Hf₃Si₄Zr₂ (space group P4₁2₁2, no. 92) was studied in r2SCAN, where its total magnetic moment per atom equals 0.00 μB per atom.
Within the Bethe-Salpeter equation for an X-ray absorption spectrum (on r²SCAN's bands), Ag₂CdS₃SeSn (space group P1, no. 1) is found to have a X-ray absorption cross section at the first maximum of the sulfur K edge from the Bethe–Salpeter equation of 0.17 Mb.
the (111̄) arsenopyrite-type RhSb₂ surface was studied in r2SCAN, where its WF equals 4.52 eV.
Within r²SCAN+rVV10, AsBrCa₂ (space group R3̄m, no. 166) is found to have a total magnetic moment per atom of 0.00 μB per atom.
Within r2SCAN, IrO₅Ra₂ (space group Pnma, no. 62) is found to have a total magnetic moment per atom of 0.00 μB per atom.
C₂GaNb₃ (space group P6₃/mmc, no. 194) was studied in r²SCAN with the coupling to phonons, where its electronic heat capacity coefficient calculated with r2SCAN, after any correction for spin-orbit interaction equals 6.64 mJ/(mol K²).
Within PBEsol, Mg₆O₈Si (space group Fm3̄m, no. 225) is found to have an electronic contribution to the dielectric constant of 3.08, a lowest optical phonon frequency ω_opt(Γ) of 213 cm^-1, a highest zone-centre vibrational frequency including the LO shift of 780 cm^-1 and an average frequency ω_avg of the polar lattice vibrations of 414 cm^-1.
Y4GaS3 (space group I4/mmm) was studied in r2SCAN, where its total magnetic moment per atom equals 0.00 μB per atom.
Within HSE06, BaSi4O9 (space group P-6c2) is found to have a total magnetic moment per atom of 0.00 μB per atom.
Within r2SCAN, the (110) CuS₈Sn₄ surface (space group F4̄3m, no. 216) is found to have a specific surface energy of 0.19 J m-2.
Within HSE06, In₂O₇Ti₂ (space group Fd3̄m, no. 227) is found to have an average volume per atom of 11.1 Å3/atom.
ZnInAsSe (space group Pmn21) was studied in HSE06, where its theoretical direct gap E_g^dir equals 1.09 eV.